* C4GeSi4Sn (No. 156): DFT-r2SCAN lattice parameter a 3.315 Å, c-axis lattice parameter 13.87 Å, crystallographic density Dx 4.424 g/cc, mean nearest-neighbor separation 1.935 Å, min. C–1NN distance 1.857 Å, longest C bond length in the first coordination shell 2.094 Å